compound & space group & case & method & remark & result \\
\hline
BaPt4Ge12 & Im-3 & Al substituting for Ge, 4.17% Al & DFT-PBEsol & doubtful: this method may have relaxed the cell to another structure than the given one & density of states within about 0.4 eV of the Fermi level 0.477 states/eV per atom \\
La2InSi2 & P4/mbm & neutral Si vacancy, 30-atom cell & AM05 & - & density of states within about 0.4 eV of the Fermi level 0.487 states/eV per atom \\
tetragonal PtAg8 & I4/mmm & - & PET-OMAD-S (machine-learned potential) & - & formation energy 0.0 eV per atom \\
ZrNbSb & Pnma & (100) surface, 7.3 Å film & PBEsol+DMFT & - & calculated band gap 0.0 eV \\